## Si(100)-(2×1), with one H on each dimer atom, recoil ejection of H from the surface, kick 25° from the outward normal at a random open azimuth to the H atom, which has 1 H-Si bond to the surface and is outermost, 1.18 nm² cell at 0 K
RPBE on r2SCAN geometries results
remark: the same calculation in r2SCAN missed its lab check on differences between elements' cohesive energies
ΔE for removal of neutral H to infinity (all atoms frozen): 3.35 eV